Simulation summary

ZnSiP2 (zinc silicon phosphide) (space group #160), (11-20) facet, film thickness 7.6 Å; DFT (PBEsol); surface energy σ: 0.7 J m⁻²
PtNi3 (space group C2/c); DFT (PBE); net magnetization: 0.6 μ_B/atom [lab value: Ni0.75Pt0.25 (alloy): saturation moment per atom = 0.44 μB]
Ru, (0001) film, about 13 Å thick, with Fe for the outermost Ru; DFT (PBEsol); electronic DOS in a window of about ±0.2 eV centered on the Fermi energy: 1.375 states/eV per atom; DOS spin polarization near EF: -34.85 %; largest single-site spin moment (m_max): 2.550 μ_B
HfWO4 (space group Pc); DFT (PBEsol); formation energy from the elements: -2.6 eV/atom
tetragonal tungsten disilicide, substitutional tantalum impurity at the tungsten site (Ta_W), -0.5% biaxial strain in the (001) plane, 1/9 doping; PW91 (remark: doubtful: it includes the strain energy of another functional's geometry); ΔE_sub: -0.2 eV
CaBe2Ge2 (space group #129), (100) facet, film thickness 8.1 Å; r2SCAN meta-GGA; vacuum work function: 4.0 eV
Al2TeSe (space group #160), neutral selenium vacancy (V_Se), 28-atom cell, μi = μi(pure element); PBEsol+D3 (remark: doubtful: it includes the strain energy of another functional's geometry); E_form: 3.7 eV
Al3PAs2 (space group #8), neutral arsenic vacancy (V_As) (site 3 of 4), 36-atom cell, μi = μi(pure element); PBE+D3 (remark: doubtful: it includes the strain energy of another functional's geometry); E_form: 4.2 eV
NaLi3H4 (space group #221); r2SCAN meta-GGA; average electronic part of the relative permittivity: 3.445
KLiAgI3 (space group Pmm2), neutral K-on-Ag antisite, 24-atom cell, from the pure elements; SevenNet-l3i5+D3(BJ) (machine-learned potential); E_form: -2.0 eV
chalcopyrite silver gallium selenide, (110) facet, film thickness 4.2 Å; HSE06@PBE; E_vac − E_VBM: 6.7 eV
TiMoSi2 (space group #11); PET-OMat-S (machine-learned potential) (remark: doubtful: it relaxed to a cell whose proportions differ from the given one's by over 8%); Hill shear modulus: 91.42 GPa; E_Hill: 234.0 GPa; Poisson's ratio (Voigt–Reuss–Hill average): 0.280; speed of sound (longitudinal, polycrystalline): 7.220 km s⁻¹; isotropic aggregate VS: 3.993 km s⁻¹; Debye characteristic temperature from elastic data: 543.4 K